Q: What does r2SCAN+rVV10 give for KV$_{3}$O$_{8}$ (potassium trivanadate) (P2$_{1}$/m)?
A: The density is 3.22 g/cm³, the energy above competing phases is 9 meV/atom and the cohesive energy is 5.74 eV/atom.

Q: What does r2SCAN meta-GGA give for the (021) surface of MnS (manganese sulfide) (Ibam) (remark: perhaps lowered by a distortion)?
A: The surface energy is 0.41 J/m2.

Task: estimate the r2SCAN+rVV10 result for CuMgMnPtSe$_{4}$ (P$\bar{3}$m1).
Answer: energy above competing phases 42 meV/atom and states at Fermi level 0.14 per eV per atom

Q: What does r2SCAN meta-GGA give for Sr$_{4}$Ru$_{2}$TeO$_{12}$ (C2/m)?
A: The formation energy is -2.11 eV/atom.

Task: estimate the r2SCAN meta-GGA result for LaMg3AlN4 (P42/m) (no spin).
Answer: density 4.23 g/cm³ and cohesive energy 4.73 eV/atom

Q: What does r2SCAN meta-GGA give for Ba2CuZrN3 (Cmme)?
A: The volume is 21.1 Å³/atom.

Task: estimate the r2SCAN meta-GGA result for tantalum niobium oxide (TaNb$_{2}$O$_{5}$) (R$\bar{3}$).
Answer: theoretical least direct gap 0.36 eV

Q: What does DFT (PBEsol) give for iron nickel silicide (FeNiSi) (Pnma)?
A: The magnetic moment is 0.50 μB/atom.

Task: estimate the r2SCAN meta-GGA result for strontium molybdenum oxide (Sr$_{2}$Mo$_{3}$O$_{5}$) (I4/mmm).
Answer: largest atomic moment 0.83 μB, magnetisation 0.00 T, size of the spin polarisation at Fermi level 0.00 % and lead of parallel spins over the best other order -189.6 meV per magnetic atom

Q: What does HSE06 hybrid DFT give for rubidium copper sulfide (RbCuS) (Cmcm)?
A: The theoretical least direct gap is 2.68 eV.

Q: What does r2SCAN+rVV10 give for titanium selenide (Ti$_{2}$Se$_{5}$) (P$\bar{1}$)?
A: The density is 5.27 g/cm³, the energy above competing phases is 6 meV/atom and the cohesive energy is 4.45 eV/atom.

Task: estimate the a constant relaxation time in r2SCAN with spin-orbit coupling result for Na$_{2}$HgSn intermetallic (Cmcm) (temperature: 300, doping: 20).
Answer: Seebeck coefficient with 10²⁰ electrons per cm³ at 300 K from the bands alone -1 μV/K and Seebeck coefficient with 10²⁰ holes per cm³ at 300 K from the bands alone 28 μV/K

Q: What does r2SCAN+rVV10 give for titanium tin antimonide (TiSn$_{3}$Sb$_{5}$) (P4/m)?
A: The theoretical band gap is 0.00 eV.

Task: estimate the r2SCAN meta-GGA result for LuIrBe$_{4}$ intermetallic (F$\bar{4}$3m).
Answer: bulk modulus 157 GPa

Q: What does r2SCAN meta-GGA give for Sc$_{2}$SeS (R3m)?
A: The magnetic moment is 0.00 μB/atom.

Q: What does r2SCAN meta-GGA give for copper gallium oxide (Cu$_{2}$Ga$_{2}$O$_{5}$) (P$\bar{1}$)?
A: The volume is 10.3 Å³/atom.

Task: estimate the r2SCAN+rVV10 result for bismuth tin telluride (BiSnTe$_{3}$) (P$\bar{3}$1m).
Answer: density 6.53 g/cm³ and cohesive energy 2.91 eV/atom

Q: What does r2SCAN meta-GGA give for vanadium cobalt silicide (VCoSi) (Pnma)?
A: The density is 6.41 g/cm³, the energy above competing phases is -32 meV/atom and the cohesive energy is 5.24 eV/atom.

Q: What does r2SCAN+rVV10 give for barium calcium telluride (BaCa$_{4}$Te$_{5}$) (I4/mmm)?
A: The magnetic moment is 0.00 μB/atom.

Task: estimate the r2SCAN meta-GGA result for orthorhombic Ni$_{4}$B$_{3}$.
Answer: density 7.72 g/cm³, energy above competing phases -19 meV/atom, cohesive energy 5.59 eV/atom and states at Fermi level 0.39 per eV per atom
Experiment gives it a density of 7.55 g/cm³ (o-Ni4B3, orthorhombic).

Task: estimate the r2SCAN+rVV10 result for gallium aluminum molybdenum telluride (GaAl$_{2}$MoTe$_{6}$) (Pnma).
Answer: largest atomic moment 1.04 μB, magnetisation 0.00 T and lead of parallel spins over the best other order -102 meV per magnetic atom

Task: estimate the r2SCAN meta-GGA result for Mn$_{2}$Fe$_{2}$Ir$_{2}$AlB$_{2}$ (Cmmm).
Answer: gain of a non-collinear order over the lowest collinear one 0.0 meV per magnetic atom, gain of a non-collinear order with the crystal held 0.0 meV per magnetic atom, gain of a non-coplanar order over the lowest flat or collinear one 0.0 meV per magnetic atom, gain of the lowest order found, collinear or not, over the try's own 0.0 meV per magnetic atom, net moment per magnetic atom with spins free to turn 2.82 μB and magnetisation with spins free to turn 1.30 T

Task: estimate the r2SCAN meta-GGA result for Ge$_{2}$IrO$_{6}$ (P4$_{2}$/mnm).
Answer: volume 9.8 Å³/atom

Q: What does r2SCANh give for sodium lead selenide (Na$_{3}$PbSe) (R$\bar{3}$m)?
A: The formation energy is -0.84 eV/atom.